{"compound": "SiO2: α-quartz with 1 N and 1 O added, structure 4f3575", "method": "PBEsol", "energy relative to the initial configuration [eV]": -0.45}
{"compound": "ordered Sn0.5Ge0.5O", "space_group": "Pc", "method": "vdW-DF3-opt2", "E_form [eV per atom]": -1.37}
{"compound": "Ba2OsH6", "space_group": "Fm-3m", "method": "HSE06 with spin-orbit coupling", "valence-band-edge valley splitting calculated with HSE06 [meV]": 0.000, "offset of the smallest direct gap above the band gap from the HSE06 hybrid functional with spin-orbit interaction [eV]": 0.31}
{"compound": "SrAuPb", "space_group": "F-43m", "method": "r2SCAN", "volume per atom [Å3/atom]": 30.6}
{"compound": "LiLa2Rh3", "space_group": "R-3m", "method": "r2SCAN", "total magnetic moment per atom [μB/atom]": 0.00}
{"compound": "Si–O–Si(O) dimer capped with H2N (left) and OH (right) at −0.5% applied strain", "method": "PBE", "sum of the strain and steric energies [eV per dimer]": 0.34, "ionisation energy I [eV]": 4.05}
{"compound": "ordered Ta0.8Nb0.2C", "space_group": "R-3m", "method": "r2SCAN", "total magnetic moment per atom [μB/atom]": 0.00}
{"compound": "ordered Tl3SeI0.5Br0.5", "space_group": "Pmn21", "method": "HSE06+D3", "total magnetic moment per atom [μB/atom]": 0.00}
{"compound": "10 µm of 4H-C, doped to 1e16 cm⁻³", "method": "Golden-rule ionisation rates on PBE orbitals with energies corrected to HSE06", "impact ionization (II) threshold for holes [eV]": 7.98}
{"compound": "C in Al12Ga33In3N48 at −0.45% strain", "method": "r2SCAN (Freysoldt)", "depth of the (+/−) charge transition level [eV]": -0.138, "U value of the defect [eV]": 0.403, "optical ionisation energy (E_opt) [eV]": 0.924}
{"compound": "Pt on MgS-capped InP(110) (cap thickness: 2 atomic layers)", "method": "r2SCAN", "Φ_Bn [eV]": 1.33}
{"compound": "Ti2CCl2", "space_group": "R-3m", "method": "rev-vdW-DF2", "barrier height for layer gliding [meV/Å^2]": 1.03, "interlayer sliding barrier (at the harder gap if there are two) [meV/Å^2]": 1.03}